Simulation summary

Q: What does DFT-r2SCAN give for rhombohedral Pb3CdS2Se2 [No. 160] (biaxially strained by -0.75% in the (11-20) plane)?
A: The calculated smallest direct gap is 0.842 eV.

Task: estimate the DD-RSH-CAM result for PbH4O2Br2 [C2/m].
Answer: calculated smallest direct gap 6.111 eV

Task: estimate the rVV10 result for rhombohedral KSbSeTe [No. 160].
Answer: calculated smallest direct gap 1.199 eV

Task: estimate the HSEsol result for rhombohedral Cs3MoO3Cl3 [No. 146].
Answer: calculated smallest direct gap 4.731 eV

Q: What does PBEsol+D3 give for trigonal Ga7AlSe5S3 [No. 156] (+2.25% [1-100]/[11-20] shear strain)?
A: The calculated smallest direct gap is 1.233 eV.

Task: estimate the DFT-PBEsol result for In2B3N5 [I-4m2] (at 4 GPa).
Answer: calculated smallest direct gap 0.603 eV

Task: estimate the HSE06+D3(BJ) result for monoclinic C4H8N2OS [No. 14] (under 2 GPa pressure).
Answer: calculated smallest direct gap 4.039 eV

Task: estimate the HSE06@PBE result for monoclinic AlPO4 [No. 4].
Answer: calculated smallest direct gap 7.472 eV

Q: What does DFT-HSE06 give for trigonal ordered Si0.5Sn0.5 [No. 156]?
A: The calculated smallest direct gap is 1.039 eV.

Q: What does DFT-HSE06 give for monoclinic GeSe3 [No. 11]?
A: The calculated smallest direct gap is 0.551 eV.

Task: estimate the DFT-r2SCAN result for monoclinic BaMg2Si2O7 [No. 15] (biaxially strained by +4.5% in the (001) plane).
Answer: calculated smallest direct gap 5.078 eV

Q: What does M08-HX give for NaBaLaBr6 [P3] (+1% biaxial strain in the (0001) plane, other dimensions held)?
A: The calculated smallest direct gap is 7.097 eV.

Q: What does DFT-HSE06 give for trigonal Cd2Hg2SeTe3 [No. 156]?
A: The calculated smallest direct gap is 0.221 eV.

Q: What does DFT-r2SCAN give for monoclinic Sc2Ga4AlInO12 [No. 5] (uniaxial strain ∥ [100]: +2%, transverse dimensions constant)?
A: The calculated smallest direct gap is 3.405 eV.

Task: estimate the DFT-PBEsol result for MgLaLuO4 [Aem2] (at 2 GPa).
Answer: calculated smallest direct gap 4.007 eV

Task: estimate the HSE06+D3(BJ) result for triclinic CH3N3O2S [No. 2].
Answer: calculated smallest direct gap 5.904 eV

Q: What does N12-SX give for ZrSn2S6 [P-3m1]?
A: The calculated smallest direct gap is 2.453 eV.

Task: estimate the TPSSh result for C10H8BrN3O2 [P21/m] (-2% biaxial strain in the (001) plane).
Answer: calculated smallest direct gap 3.106 eV

Q: What does DFT-HSE06 give for rhombohedral RbLi2BiCl6 [No. 148]?
A: The calculated smallest direct gap is 4.832 eV and the hole mass (harmonic mean over directions) is 3.760 m_e.

Task: estimate the LMBJ result for orthorhombic BaAg2HfSe4 [No. 23].
Answer: calculated smallest direct gap 1.467 eV

Task: estimate the evGW0@r²SCAN result for dolomite CaMgC2O6 [No. 148] (+0.8% [11-20] uniaxial strain).
Answer: calculated smallest direct gap 9.831 eV

Q: What does DFT (LDA) give for monoclinic C5H6N4S [No. 4]?
A: The calculated smallest direct gap is 1.368 eV.

Q: What does DFT-HSE06 give for tetragonal Na5CuO2Te [No. 123] (+3.6% [100]/[001] shear strain)?
A: The calculated smallest direct gap is 2.921 eV, the hole mass (harmonic mean over directions) is 0.842 m_e, the energy relative to the unstrained cell is 0.906 meV/atom and the shear stress is 0.404 GPa.

Task: estimate the DD-r²SCANH result for trigonal ScAl6GaAs8 [No. 156].
Answer: calculated smallest direct gap 2.103 eV

Q: What does vdW-DF3-opt2 give for B3 BeS (biaxially strained by +2% in the (001) plane)?
A: The calculated smallest direct gap is 5.482 eV.

Q: What does rVV10 give for triclinic C16H10HgN4O2 [No. 2] (under 3 GPa pressure)?
A: The calculated smallest direct gap is 1.469 eV.

Task: estimate the vdW-DF-cx result for tetragonal Ba4SbTe2Cl [No. 139].
Answer: calculated smallest direct gap 0.922 eV

Q: What does r²SCAN-L give for tetragonal GeTe2 [No. 92]?
A: The calculated smallest direct gap is 1.014 eV.

Q: What does DFT-PBEsol give for cubic ordered Mg0.75Hg0.25S [No. 215]?
A: The calculated smallest direct gap is 1.958 eV.

Q: What does DFT-HSE06 give for Mg2Zn4Se5Te [Cm] (+1% biaxial strain in the (100) plane)?
A: The calculated smallest direct gap is 2.045 eV, the energy relative to the unstrained cell is 1.481 meV/atom and the mean in-plane stress, positive in tension is 1.039 GPa.

Task: estimate the r²SCAN+D3(BJ) result for monoclinic C12Cl8N4S2 [No. 12] (under 2 GPa pressure).
Answer: calculated smallest direct gap 0.167 eV

Task: estimate the DSH result for orthorhombic CdAl2O4 [No. 74] (+4.5% equibiaxial strain in (001), other strain components zero).
Answer: calculated smallest direct gap 4.648 eV